DFT results

orthorhombic HfSnSi4Ge6 in C222, no. 21 by SevenNet-l3i5 (machine-learned potential) => Voigt–Reuss–Hill shear modulus 22.83 GPa, Young's modulus E in the Hill approximation 61.88 GPa